First-principles data

Task: estimate the r2SCAN on HSE06 geometries result for a niobium–fluorine defect pair (Nb_Zr–F_i) in m-zirconia (charge +1, spin 1/2, about C1 symmetry, nucleus: Zr with 7 O at 2.05 to 2.28 Å, 4.27 Å from the atom with the most spin) (remark: a lower, rearranged state exists; the isotropic part is numerically unsure by about 3 MHz; the isotropic part lacks core polarization; in a test radical the isotropic part was over 25% off the all-electron value).
Answer: a_iso(⁹¹Zr) -9.20 MHz

Q: What does r2SCAN on HSE06 geometries give for Ga on Hf's site next to N on O's site in HfZrO4 (space group Pc) (polar orthorhombic phase, Hf and Zr in alternate (001) planes, charge +3, spin 1/2, on the O site with 1 Hf and 2 Zr at a mean 2.11 Å, about C1 symmetry, nucleus: Zr with 7 O at 2.03 to 2.36 Å, 3.31 Å from the atom with the most spin) (remark: the isotropic part is numerically unsure by about 3 MHz; the isotropic part lacks core polarization; in a test radical the isotropic part was over 25% off the all-electron value)?
A: The a_iso(⁹¹Zr) is -12.6 MHz.